Simulation summary

In6AlP3As4 [Cm, No. 8], substitutional S impurity at the As site (S_As) (site 4 of 4), 1 in 12; r²SCAN; D(E) averaged from about 0.4 eV below to about 0.4 eV above EF 0.372 states/eV per atom
Ti2TaAl3 [Cmmm, No. 65]; HSE06; D(E) averaged from about 0.4 eV below to about 0.4 eV above EF 0.467 states/eV per atom